Simulation summary

At the MS-PBEl level, monoclinic Ba5Sb2P2 (Cc) (remark: doubtful) shows a mean electron effective mass of 1.24 m_e.

At the WC level, triclinic Cu2HgBr2I2 (P1) shows a mean electron effective mass of 0.20 m_e.

At the DFT (PBEsol) level, rhombohedral CdHfN2 (R-3m) shows a mean electron effective mass of 0.22 m_e.

At the WC level, tetragonal aluminium monoxycarbide (I-42d) shows a mean electron effective mass of 0.37 m_e.